- YAsS4 (P-1, No. 2), 2D sheet, 1 layer: HSE06+D3 mean distance to the nearest neighbour 2.248 Å, height between the outermost atoms 5.310 Å, lattice constant a 6.562 Å, lattice constant b 6.657 Å
- AlNi5 (P-62m, No. 189), (10-10) surface, 14.9 Å film: r2SCAN meta-GGA mean distance to the nearest neighbour 2.428 Å, distance between the film's outermost nuclei 13.51 Å, shortest distance between two atoms 2.377 Å
- IrV11 (Immm, No. 71), (001) surface, 6.2 Å film: r2SCAN meta-GGA mean distance to the nearest neighbour 2.529 Å, distance between the film's outermost nuclei 4.153 Å, shortest distance between two atoms 2.484 Å
- NiNb4As (P4/mcc, No. 124), (101) surface, 7.8 Å film: r2SCAN meta-GGA mean distance to the nearest neighbour 2.558 Å, distance between the film's outermost nuclei 6.776 Å, shortest distance between two atoms 2.416 Å
- cotunnite-type MnF2 (Pnma, No. 62), (001) surface, 6.9 Å film: HSE06 hybrid DFT (remark: not the ground state) mean distance to the nearest neighbour 2.062 Å, distance between the film's outermost nuclei 6.238 Å, shortest distance between two atoms 2.061 Å
- ZnFe (P4/mmm, No. 123), (110) surface, 7.1 Å film: r2SCAN meta-GGA mean distance to the nearest neighbour 2.500 Å, distance between the film's outermost nuclei 5.538 Å, shortest distance between two atoms 2.436 Å
- Cu4Ag (P4/nmm, No. 129), (110) surface, 7.6 Å film: DFT (PBEsol) mean distance to the nearest neighbour 2.462 Å, distance between the film's outermost nuclei 6.142 Å, shortest distance between two atoms 2.399 Å
- InBi3S6 (P21/m, No. 11), (010) surface, 6.0 Å film: DFT (PBEsol) mean distance to the nearest neighbour 2.547 Å, distance between the film's outermost nuclei 6.566 Å, shortest distance between two atoms 2.354 Å
- Ta2NbMo8 (C2/m), (100) surface, 7.8 Å film: r2SCAN meta-GGA mean distance to the nearest neighbour 2.671 Å, distance between the film's outermost nuclei 6.717 Å, shortest distance between two atoms 2.636 Å
- ZnTi6Te2 (P-62m, No. 189), (10-10) surface, 6.1 Å film: r2SCAN meta-GGA mean distance to the nearest neighbour 2.607 Å, distance between the film's outermost nuclei 4.345 Å, shortest distance between two atoms 2.479 Å
- CuLaCa2 (P4mm, No. 99), (110) surface, 5.1 Å film: r2SCAN meta-GGA mean distance to the nearest neighbour 3.021 Å, distance between the film's outermost nuclei 2.656 Å, shortest distance between two atoms 2.757 Å
- In3RhCa3Ge2 (P-62m, No. 189), (10-10) surface, 12.7 Å film: r2SCAN meta-GGA mean distance to the nearest neighbour 2.868 Å, distance between the film's outermost nuclei 11.51 Å, shortest distance between two atoms 2.762 Å
- NiRh4 (I4/m, No. 87), (101) surface, 9.4 Å film: r2SCAN meta-GGA mean distance to the nearest neighbour 2.563 Å, distance between the film's outermost nuclei 8.542 Å, shortest distance between two atoms 2.503 Å
- 2H delafossite AlCuO2, (10-10) surface, 9.9 Å film: HSE06 hybrid DFT mean distance to the nearest neighbour 1.851 Å, distance between the film's outermost nuclei 9.214 Å, shortest distance between two atoms 1.809 Å
- GeSSe (P21/c, No. 14), 2D sheet, 2 layers: HSE06+D3 mean distance to the nearest neighbour 2.265 Å, height between the outermost atoms 9.680 Å, mean spacing of the layers 6.448 Å
- PdBaSi3 (I4mm, No. 107), (100) surface, 8.7 Å film: r2SCAN meta-GGA mean distance to the nearest neighbour 2.611 Å, distance between the film's outermost nuclei 6.977 Å, shortest distance between two atoms 2.363 Å
- TaHfCN (P3m1, No. 156), (11-20) surface, 7.7 Å film: r2SCAN meta-GGA mean distance to the nearest neighbour 2.128 Å, distance between the film's outermost nuclei 6.324 Å, shortest distance between two atoms 2.039 Å
- Hf5C4N, (100) film, about 11 Å thick ({310} on the underlying cubic axes), with B for the outermost C: DFT (PBEsol) mean distance to the nearest neighbour 2.212 Å, height between the outermost atoms 10.36 Å, distance from a replaced site to the nearest atom of the rest of the film 2.299 Å
- Al2CoRh (Fm-3m, No. 225), (110) surface, 12.3 Å film: r2SCAN meta-GGA mean distance to the nearest neighbour 2.472 Å, distance between the film's outermost nuclei 10.46 Å, shortest distance between two atoms 2.406 Å
- Au4Y2Mg3 (P-3m1, No. 164), (10-10) surface, 4.1 Å film: r2SCAN meta-GGA mean distance to the nearest neighbour 2.817 Å, distance between the film's outermost nuclei 2.683 Å, shortest distance between two atoms 2.750 Å
- LaTaN2O (Pbcm), (010) surface, 11.2 Å film: HSE06 hybrid DFT mean distance to the nearest neighbour 2.066 Å, distance between the film's outermost nuclei 10.40 Å, shortest distance between two atoms 1.853 Å
- Mo3Nb2 (R-3m, No. 166), (10-11) surface, 11.2 Å film: r2SCAN meta-GGA mean distance to the nearest neighbour 2.680 Å, distance between the film's outermost nuclei 10.28 Å, shortest distance between two atoms 2.644 Å
- Pb4GeTe5 (R-3m, No. 166), (11-20) surface, 6.7 Å film: r2SCAN meta-GGA mean distance to the nearest neighbour 3.022 Å, distance between the film's outermost nuclei 4.563 Å, shortest distance between two atoms 2.898 Å
- ZrNaRb2OF5 (I4mm, No. 107), (100) surface, 12.3 Å film: r2SCAN meta-GGA mean distance to the nearest neighbour 2.229 Å, distance between the film's outermost nuclei 11.76 Å, shortest distance between two atoms 1.859 Å